Calculated properties

We ran transition-state theory on optB88-vdW//r2SCAN+rVV10 on bis(cyclopentadienyl)dimethylhafnium adsorbed on a full inhibitor layer of acetic acid (bound by AcOH → C2H3O2* + ½ H2; 6.7 per nm²) on clean Cu(111) surface (supercell area 1.48 nm², p_gas = 10 Pa) (remark: not checked against measurements; with estimated vibrations) and found that its log10 of the equilibrium fractional coverage by the intact molecule, ignoring reactions (250 °C) is -9.1.

We ran transition-state theory on rev-vdW-DF2//r2SCAN+rVV10 on bis(tert-butylimido)bis(dimethylamido)molybdenum adsorbed on a full inhibitor layer of aniline (bound by aniline → C6H6N* + ½ H2; 2.7 per nm²) on clean W(110) surface (supercell area 1.48 nm², p_gas = 10 Pa) (remark: not checked against measurements; with estimated vibrations) and found that its log10 of the equilibrium fractional coverage by the intact molecule, ignoring reactions (250 °C) is -7.9.